DFT results

When substitutional zirconium on the hafnium site adjacent to the nitrogen interstitial (Zr$_\text{Hf}$–N$_\text{i}$) in monoclinic hafnium oxide (charge 0, spin 1/2, about C1 symmetry) is calculated with DD-PBE0 on HSE06 geometries (remark: this charge is never the stable one), the total hafnium spin population is -0.01 electrons, the total nitrogen spin population is 0.69 electrons, the total oxygen spin population is 0.32 electrons and the total zirconium spin population is 0.00 electrons.